First-principles data

Q: What does HSE06+D3 give for tetragonal AuCuGeMgTe4 in I-4?
A: The magnetization M is 0.00 μB/atom.

Q: What does DFT (LDA) give for tetragonal Ti-V-W-Zn compound Ti2V2W2Zn in I4/mmm?
A: The magnetization M is 0.00 μB/atom.

Q: What does DFT-r2SCAN give for tetragonal tetrapalladium sulfide in P-42_1c?
A: The magnetization M is 0.00 μB/atom.

Task: estimate the DFT-r2SCAN result for tetragonal Th2InN (thorium indium nitride) in P4/nmm.
Answer: magnetization M 0.00 μB/atom

Task: estimate the HSE06+D3 result for rhombohedral Ge2Li2Te3 in R-3m.
Answer: magnetization M 0.00 μB/atom

Q: What does r2SCAN+rVV10 give for monoclinic MgP8Te in P2_1/m?
A: The magnetization M is 0.00 μB/atom.

Task: estimate the r2SCAN+rVV10 result for Ga2As2HBr in R3m.
Answer: magnetization M 0.00 μB/atom

Task: estimate the DFT-r2SCAN result for monoclinic Mn3CoB4 (manganese cobalt boride) in Pm.
Answer: magnetization M 0.84 μB/atom

Q: What does r2SCAN+rVV10 give for triclinic Sr2RuC18H18Br6 in P-1?
A: The magnetization M is 0.00 μB/atom.

Task: estimate the DFT-HSE06 result for rhombohedral AgN4Pa3S2 in R3m.
Answer: magnetization M 0.00 μB/atom

Q: What does DFT-r2SCAN give for Ni2Si3 in P63/mmc?
A: The magnetization M is 0.00 μB/atom.

Q: What does r2SCAN+rVV10 give for orthorhombic molybdenum triiodide in Pmmn?
A: The magnetization M is 0.00 μB/atom.